{"formula": "substrate-free Hf0.5Zr0.5O2 film with a thickness of 8 cation layers, cut parallel to the (101) plane of the polar Pca21 crystal", "case": "polar c axis, alternating Hf and Zr planes, 1×2 supercell, 3 F⁻ adsorbed on the positive surface and 3 O replaced by F on the negative surface per 74 Å² cell", "xc": "LDA on r²SCAN+rVV10 geometries", "remark": "not checked against measurements", "energy of the crystal that it was cut from relative to the bulk monoclinic (P21/c) phase [meV per cation]": 43.3, "vacuum level at the polarization's positive face minus that at its negative face [eV]": 0.27}
{"formula": "gaseous SiOI2", "case": "name: diiodooxosilicon", "xc": "ωB97M-V//ωB97X-D3(BJ)", "I 5p share of the extra electron's orbital in the relaxed anion [%]": 34, "Si 3s share of the extra electron's orbital in the relaxed anion [%]": 25, "Si 3p share of the extra electron's orbital in the relaxed anion [%]": 20, "O 2p share of the extra electron's orbital in the relaxed anion [%]": 15, "share of the extra electron's orbital in the relaxed anion that lies outside the free atoms' occupied shells [%]": 5, "root-mean-square radius of the extra electron's orbital in the relaxed anion [Å]": 2.3}
{"formula": "the reaction Ta(NH)Cl5* → TaCl5* + NH* on N-terminated ε-TaN(10-11)", "xc": "RPBE//rev-vdW-DF2", "remark": "further bonds break past the saddle", "activation barrier from the adsorbed reactant [eV]": 1.12}
{"formula": "gas-phase silyl group transfer between MoCl4 and SiH2Cl2 producing Mo(SiHCl2)Cl3 and HCl", "xc": "ωB97M-V//ωB97X-D3(BJ) (ωB97X-V for some structures)", "Eckart tunneling factor at the highest transition state (100 °C)": 1.7, "Eckart tunneling factor at the highest transition state (200 °C)": 1.4, "Eckart tunneling factor at the highest transition state (300 °C)": 1.2, "Eckart tunneling factor at the highest transition state (400 °C)": 1.2}
{"formula": "AlCl3 adsorbed on hydroxylated tetragonal SrTiO3(001), SrO-terminated, with 3.3 OH bridging two Sr and 3.3 lattice OH per nm²", "case": "molecular adsorption, coverage 0.83 nm⁻²", "xc": "r²SCAN+rVV10", "remark": "the real surface's reconstruction is left out; the surface is metastable, as it has a lower form", "net Bader charge on the adsorbate [e]": -0.01, "vacuum level shift on adsorption [eV]": 1.36}
{"formula": "first transition state in the aqueous cleavage of the B-O bond of BF2-OSi(OH)3 (a cluster model of borosilicate glass) by acid hydrolysis with H3O⁺", "case": "3 further explicit waters, etchant at 1 mol/L, associative path; at this point: B-O forms and H transfer", "xc": "ωB97M-V/SMD//B3LYP-D4", "B-O Wiberg bond order (bond to the leaving group)": 1.02, "intrinsic atomic orbital charge on the central B [e]": 1.16, "intrinsic atomic orbital charge on the leaving O [e]": -0.87}
{"formula": "(O2)_i in amorphous In–Ga–Zn–O (In:Ga:Zn = 5:1:6)", "case": "void-edge site that at charge 0 holds triplet O2 bound end-on to Zn, O–Zn = 2.27 Å, distal O not bonded to a metal", "xc": "DFT-r2SCAN", "remark": "a learned potential made the glass; not checked against measurements, and a related check on crystals missed; one site in one model", "effective correlation energy U [eV]": 0.30}
{"formula": "NH2/OH/NH-terminated amorphous Si2N2O (1.7, 3.4 and 3.4 groups/nm², respectively)", "case": "reaction O-H* + Si2H6 → O-SiH3* + SiH4, lateral cell area: 1.18 nm²", "xc": "optB88-vdW//r²SCAN+rVV10", "remark": "r2SCAN+rVV10 missed its lab check on barriers; its edge-sharing tetrahedra may be unusually reactive; one patch of a glass that a learned potential made; the slab has a lower form", "activation barrier (from the adsorbed state) [eV]": 1.69, "transition-state energy (relative to the separated reactants) [eV]": 1.12}